Calculated properties

CaCuTeF in P4/nmm, #129 | HISS+SOC | volume 19.1 A^3/atom
GaSb | PET-OMAD-S (machine-learned potential) | volume 28.5 A^3/atom
Ba2OsBiO6 in R-3, #148, [1-100] axis strained uniaxially by -1.5% | r2SCAN meta-GGA (remark: not the ground state; doubtful: the cells may differ in a second way, such as a distortion that only some of them made, so their differences needn't come from the stated change) | volume 15.4 A^3/atom
NOClF4 in I4cm, #108, 3 GPa | vdW-DF2 | volume 13.4 A^3/atom
HfTa2Ti3N6 in P-6m2 | optB86b-vdW | volume 10.2 A^3/atom
Cs2PtSTe in Imm2, #44 | r2SCAN meta-GGA | volume 34.0 A^3/atom
PbCd2Se3 in P3m1 | GGA-PBEsol | volume 31.2 A^3/atom
SrAg2S2 in P-3m1, #164 | HSE06 hybrid DFT | volume 22.4 A^3/atom